Computed values

Cu3Ru4O12 in Im-3, (100) surface; DFT-r2SCAN; γ_surf: 1.41 J/m^2
epsilon-indium sulfide (0001) surface; DFT-r2SCAN; γ_surf: 0.24 J/m^2
Li2HfTeO6 in R3, (01-12) surface; DFT-r2SCAN; γ_surf: 1.50 J/m^2
MgBeSi2P4 (103) surface in I-4; r2SCAN+rVV10 (remark: may be polar); γ_surf: 1.18 J/m^2
LaHf3N4 (10-10) surface in P6_3/mmc; DFT-r2SCAN; γ_surf: 1.85 J/m^2
B2 RuGa in Pm-3m, (211) surface; DFT-r2SCAN; γ_surf: 2.16 J/m^2
Na3OBr in Pm-3m, (310) surface; DFT-r2SCAN; γ_surf: 0.54 J/m^2
Mg3Ni (100) surface in P4_2/mnm, nonmagnetic calculation; DFT-r2SCAN; γ_surf: 1.07 J/m^2
2H-YCuO2 (21-30) surface in P6_3/mmc; DFT-r2SCAN; γ_surf: 1.05 J/m^2
AgZnInTe3 (100) surface in Cm; r2SCAN+rVV10 (remark: may be polar); γ_surf: 0.48 J/m^2
AgCu2SbTe4 (213) surface in I-4; r2SCAN+rVV10; γ_surf: 0.43 J/m^2
La3YO6 (111) surface in Ia-3; DFT-r2SCAN; γ_surf: 0.78 J/m^2
RbLa(SeO3)2 (110) surface in C2/c; r2SCAN+rVV10; γ_surf: 0.44 J/m^2
CaAgAs (20-21) surface in P-62m; DFT-r2SCAN; γ_surf: 0.85 J/m^2
Zr2TcAl3 (21-30) surface in P6_3/mmc; DFT-r2SCAN; γ_surf: 1.91 J/m^2
NbV2C (130) surface in Cmcm; DFT-r2SCAN; γ_surf: 3.02 J/m^2